DFT results

Task: estimate the PBEsol ΔSCF on r2SCAN+rVV10 geometries result for an F atom (bonded to W; one of 4 alike) of intact adsorbed WF6 on pristine am-Al₂O₃ surface (coverage 0.90 per nm²) (remark: not checked against measurements; one small patch, and a learned potential made the glass; partly dissociated, with a bond stretched by over 18%; at best metastable, as a reacted form is lower; less sure, as electrons probably drifted into a level that the hole pulls down).
Answer: F 1s binding energy shift relative to F bonded to W in gas-phase WF₆ -1.70 eV

Task: estimate the r2SCAN ΔSCF on r2SCAN+rVV10 geometries result for an F atom (bonded to Si, and to Hf of the surface) of intact adsorbed SiF2 on amorphous HfO2 with 6.7 OH per nm² (coverage 0.84 per nm²) (remark: not checked against measurements; one small patch, and a learned potential made the glass).
Answer: F 1s binding energy shift relative to F bonded to Si in gas-phase SiF₂ -2.84 eV, initial-state term of ΔEB(F 1s) relative to F attached to Si in SiF₂ gas -1.19 eV and final-state term of ΔBE(F 1s) vs. gas-phase SiF₂ (reference F bonded to Si) -1.65 eV

Task: estimate the r2SCAN ΔSCF on r2SCAN+rVV10 geometries result for an F atom (bonded to C; 2.2 Å above the adsorbate-free surface's top heavy atom; one of 3 alike) of intact adsorbed hexafluoroacetylacetone (enol) on β-Si3N4(0001) with 6.0 NH2 and 6.0 NH per nm² (coverage 0.67 per nm²) (remark: not checked against measurements; at best metastable, as a reacted form is lower).
Answer: core-level F 1s binding-energy shift (relative to F bonded to C in gaseous Hhfac, F-C 1.35 Å) -3.16 eV, initial-state part of the F 1s shift (relative to F bonded to C in gaseous Hhfac, F-C 1.35 Å) -2.16 eV and final-state (screening) part of the F 1s shift (relative to F bonded to C in gaseous Hhfac, F-C 1.35 Å) -1.00 eV

Q: What does RPBE ΔSCF on r2SCAN+rVV10 geometries give for an F atom (bonded to Ta, and to Al of the surface; one of 2 alike) of intact adsorbed TaF5 on bare NiAl(110) (coverage 1.08 per nm²) (remark: not checked against measurements)?
A: The ΔEB(F 1s) + Φ(adsorbate-free surface), relative to the average over 5 F bonded to Ta in gaseous TaF₅ is -3.30 eV.

Q: What does PBEsol ΔSCF on r2SCAN+rVV10 geometries give for an F atom (bonded to N; one of 3 alike) of intact adsorbed NF3 on pristine monoclinic ZrO₂(1̄11) (coverage 0.75 per nm²) (remark: not checked against measurements; at best metastable, as a reacted form is lower; less sure, as electrons probably drifted into a level that the hole pulls down)?
A: The F 1s binding energy shift relative to F bonded to N in gas-phase NF₃ is -1.06 eV.

Task: estimate the HSE06 ΔSCF on r2SCAN geometries result for F on O's site next to Si on Hf's site in HfSiO4 (I41/amd) (charge -1, atom: F with 1 Si at 1.62 Å and 1 Hf at 2.36 Å, part of the defect) (remark: such values missed their lab check, which had only other elements).
Answer: F 1s binding energy minus that of fluorine substituting for oxygen in charge state +1 -1.72 eV

Task: estimate the PBEsol ΔSCF on r2SCAN+rVV10 geometries result for an F atom (in F5W; bonded to W; F-W 1.86 Å) of reacted WF6 (split into F5W (on Ge and Si) and F (on Si)) on clean p(2×2)-reconstructed Si₀.₅Ge₀.₅(100) surface with asymmetric dimers (coverage 0.82 per nm²) (remark: not checked against measurements; one random arrangement of the alloy; other products may be lower; less sure, as electrons probably drifted into a level that the hole pulls down).
Answer: F 1s binding energy shift relative to F bonded to W in gas-phase WF₆ -3.81 eV

Task: estimate the r2SCAN ΔSCF on r2SCAN+rVV10 geometries result for an F atom (in F5W; bonded to W; F-W 1.87 Å) of the adsorbed product of the step WF6 → WF5* + F* on Ru(0001) slab with an ordered (2×2) overlayer of O adatoms in threefold hcp positions (¼ monolayer) (coverage 0.99 per nm²) (remark: not checked against measurements; the product may have lower forms).
Answer: BE(F 1s) + Φ(adsorbate-free surface) − BE(F 1s, F bonded to W in WF₆ gas) -4.06 eV, F 1s BE shift, initial-state part (adsorbate-free surface WF added, reference: F bonded to W in gas-phase WF₆) -1.69 eV and electronic relaxation part of the work-function-corrected fluorine 1s XPS shift vs. F attached to W in WF₆ vapour (Φ of the adsorbate-free surface added) -2.37 eV